{"compound": "Ga5PdY", "space_group": "P4/mmm, tetragonal", "method": "DFT (r2SCAN)", "ε″ (interband, 0.5 eV)": 47, "ε″ (interband, 0.75 eV)": 34, "ε″ (interband, 1 eV)": 27, "ε″ (interband, 1.25 eV)": 26, "ε″ (interband, 1.5 eV)": 25, "ε″ (interband, 2 eV)": 28}
{"compound": "Y3ZrIr8", "space_group": "R3m", "method": "DFT (r2SCAN)", "average net Bader charge per Y atom [e]": 1.73, "average net Bader charge per Zr atom [e]": 1.74, "average net Bader charge per Ir atom [e]": -0.87}